Simulation summary

| compound | symmetry | system | functional | remark | result |
|---|---|---|---|---|---|
| ScPt₂In | P6₃/mmc | - | PET-OMat-S (machine-learned potential) | - | ΔH_f -0.9 eV atom⁻¹ |
| Y₃SnSb₄ | Pm3̄m | - | DFT-PBEsol | - | density of states N(E) averaged over approximately E_F ± 0.4 eV 0.349 states/eV per atom; frequency of the highest optical mode at Γ in the computed cell 171.9 cm⁻¹ |
| Ti2CuAl | Amm2 | on the lattice of Sc2CuAl | DFT-HSE06 | - | density of states N(E) averaged over approximately E_F ± 0.2 eV 0.923 states/eV per atom; average Fermi velocity 2.799 10⁵ m/s |
| LaY₂LuO₆ | P3m1 | -0.5% biaxial strain in the (0001) plane | DFT-PBEsol | - | atomic volume 14 Å³/atom |
| SnPbGe₃Si₃ | Pm | +1.6% biaxial strain in the (001) plane | DFT-PBEsol | - | longest Ge–X distance (X = first-shell neighbor) 2.685 Å; strain perpendicular to the (001) plane -0.994 % |
| Sr₆Bi₃IBr₂ | C2/m | +4.5% biaxial strain in the (001) plane | DFT-r2SCAN | - | calculated lowest direct band-gap energy E_dir 1.233 eV |
| CSbO₃ | R3̄m | - | r²SCAN+D3(BJ) | doubtful | direction-averaged hole mass m_h (harmonic mean) 0.992 m_e |
| TiZrPtSe6 | P312 | - | optB88-vdW | - | direction-averaged hole mass m_h (harmonic mean) 0.343 m_e |
| In2S2Se | I41md | - | PET-MAD-S 1.6 (machine-learned potential) | without LO-TO splitting | top zone-centre optical mode 343 cm⁻¹ |
| Fr2KYI6 | Fm-3m | on the lattice of Fr2KYBr6 | DFT-PBEsol | without LO-TO splitting | top zone-centre optical mode 242 cm⁻¹ |
| TlF | P4/nmm | - | DFT-HSE06 | - | calculated band-gap energy 3.6 eV |
| Al3P2As | Imm2 | - | DFT (LDA) | - | static dielectric constant ε_0 11 |
| Sr₂Au₂MgO₂Se₂ | I4/mmm | - | DFT-PBEsol | - | single-crystal elastic constant C44 28.86 GPa; Poisson's ratio ν_H in the Hill approximation 0.308; longitudinal acoustic velocity (polycrystalline average) 3.978 km s⁻¹; speed of sound (shear waves, polycrystal) 2.095 km s⁻¹; Debye characteristic temperature from elastic data 267.0 K |
| ScTiCo₂ | Cmmm | - | optB88-vdW | - | magnetization M 0.3 μB/atom |
| SrCO₃ | Imm2 | - | vdW-DF-C09 | - | electron band mass 0.57 m_e |
| ordered AlP₀.₂Sb₀.₈ | I4̄ | +2.4% biaxial strain in the (001) plane, other dimensions held | DFT-HSE06 | - | calculated band-gap energy 1.8 eV |
| ZrCoGe | P4/nmm | - | PBEsol+DMFT | - | largest persistent d-electron local moment in the paramagnet 0.252 μ_B; maximum instantaneous local moment of a d shell 1.431 μ_B; quasiparticle mass renormalisation 1.282 |
| AuCu₆Ge | P6̄m2 | - | HISS | - | density of states N(E) averaged over approximately E_F ± 0.2 eV 0.223 states/eV per atom |
| Y₃CuZn₂ | P4/mmm | - | MACE-MPA-0 (machine-learned potential) | - | ΔH_f -0.3 eV atom⁻¹ |
| Ta₂W₂Mo | C2/m | - | DFT-PBEsol | - | density of states N(E) averaged over approximately E_F ± 0.2 eV 0.487 states/eV per atom; G_H 106.4 GPa; Young's modulus (Voigt–Reuss–Hill average) 281.8 GPa; Poisson's ratio ν_H in the Hill approximation 0.325; longitudinal acoustic velocity (polycrystalline average) 4.931 km s⁻¹; speed of sound (shear waves, polycrystal) 2.512 km s⁻¹ |
| PtCo₂Cu₃ | P6̄m2 | - | PBEsol+SOC | - | density of states N(E) averaged over approximately E_F ± 0.2 eV 0.919 states/eV per atom; maximum local spin moment 1.694 μ_B; maximum on-site orbital magnetic moment (absolute value) 0.080 μ_B |
| CaAgIn | I4/mmm | - | WC | - | density of states N(E) averaged over approximately E_F ± 0.2 eV 0.404 states/eV per atom |
| In5As2Sb3 | R3m | - | PET-OMAD-S (machine-learned potential) | - | ΔH_f -0.1 eV atom⁻¹ |
| 2H-SiC | P63mc | -1.6% uniaxial strain along [1-100] | DFT-PBEsol | - | elastic strain energy 4.101 meV per atom; uniaxial stress (+ tensile, − compressive) -7.736 GPa |